Simulation summary

## tetragonal ScRhCu$_2$ (P4/mmm, #123)
optB88-vdW results
density of states within about 0.4 eV of the Fermi level: 0.228 states/eV per atom

## hexagonal Y$_3$PtAl$_3$Si$_2$ (P$\bar{6}$2m, #189), neutral Y self-interstitial, 27-atom cell
HSE06 results
density of states within about 0.4 eV of the Fermi level: 0.324 states/eV per atom

## rhombohedral BaIrRhCu (R3m, #160), Ru dopant on an Ir site, 1 in 8
r2SCAN results
density of states within about 0.4 eV of the Fermi level: 0.557 states/eV per atom
spin polarisation near the Fermi level: -32.76 %
largest spin moment on one atom: 1.288 μB

## tetragonal NiTeO (P4/nmm, #129), N dopant on an O site, 25% N
vdW-DF3-opt2 results
density of states within about 0.4 eV of the Fermi level: 0.690 states/eV per atom

## TaSi2 (P3212), Sn substituting for Ta, 1 in 9
r2SCAN results
density of states within about 0.4 eV of the Fermi level: 0.298 states/eV per atom

## Ta4Nb2MoWCo4 (Amm2)
PBEsol results
density of states within about 0.4 eV of the Fermi level: 0.929 states/eV per atom
highest zone-centre vibration of the computed cell: 344.7 cm⁻¹
energy of mixing from Ta2NbMoCo2 and Ta2NbWCo2 in the Fmm2 structure: -0.282 meV/atom

## rhombohedral Pt$_4$Ag (R$\bar{3}$m, #166), neutral Pt-site vacancy (next to 12 Pt), 35-atom cell
r2SCAN results
density of states within about 0.4 eV of the Fermi level: 1.066 states/eV per atom

## tetragonal CuAl$_2$O$_4$ (I4$_1$/amd, #141)
PBEsol results
density of states within about 0.4 eV of the Fermi level: 0.487 states/eV per atom
spin polarisation near the Fermi level: -69.00 %
largest spin moment on one atom: 0.635 μB

## B2 CoAl (Pm$\bar{3}$m, #221)
HSE12s results
density of states within about 0.4 eV of the Fermi level: 0.249 states/eV per atom

## orthorhombic Co$_3$NiSi$_2$ (Pmn2$_1$, #31), Ir dopant on a Co site (site 2 of 3), 1 in 12
HISS results
remark: doubtful: the cells may be in different spin or electronic states, so their differences needn't come from the stated change
density of states within about 0.4 eV of the Fermi level: 0.198 states/eV per atom
spin polarisation near the Fermi level: 4.48 %
net spin moment of the cell: 14.18 μB
largest spin moment on one atom: 1.692 μB

## RuSn2 (I4/mcm)
LDA+SOC results
density of states within about 0.4 eV of the Fermi level: 0.652 states/eV per atom

## tetragonal Ni$_3$Fe (P4/nmm, #129)
r2SCAN results
density of states within about 0.4 eV of the Fermi level: 1.002 states/eV per atom
spin polarisation near the Fermi level: -70.66 %
largest spin moment on one atom: 2.884 μB
measured: Ni3Fe (phase not stated): ordered moment = 2.97 μB (for Fe, ordered alloy, order about 0.9 assumed, neutron diffraction)